cubic Ru (Fm-3m), [100] tensile test at a constant confining pressure of 8 GPa, other stresses relaxed, stress and strain measured from the hydrostatically compressed state / r2SCAN meta-GGA / lowest phonon frequency at 7.5% tensile strain (small-supercell wavevectors, translational modes excluded, negative if imaginary) 0.44 THz
tetragonal Al3 Ta1 (I4/mmm), D022 structure, uniaxial tension along [001] at a constant hydrostatic tension of 2 GPa, all other stress components relaxed, stress and strain measured from the hydrostatic state / r2SCAN meta-GGA (remark: past the first instability in r2SCAN) / lowest phonon frequency at 15% tensile strain (small-supercell wavevectors, translational modes excluded, negative if imaginary) -0.30 THz / lowest phonon frequency at 17.5% tensile strain (small-supercell wavevectors, translational modes excluded, negative if imaginary) -1.50 THz / lowest phonon frequency at 20% tensile strain (small-supercell wavevectors, translational modes excluded, negative if imaginary) -2.13 THz
TiSi2 (P6222), C40 structure, in shear on (11-21) along [-12-1-3], other stresses relaxed / r2SCAN meta-GGA / lowest zone-center optical phonon frequency at 24.5% shear strain (negative if imaginary) 2.65 THz
hexagonal B2 Hf1 (P6/mmm), AlB2-type crystal, [1-100] shear loading on (0001), cell otherwise free to relax / r2SCAN meta-GGA / lowest phonon frequency at 14% shear strain (small-supercell wavevectors, translational modes excluded, negative if imaginary) 2.98 THz / lowest phonon frequency at 21% shear strain (small-supercell wavevectors, translational modes excluded, negative if imaginary) 1.69 THz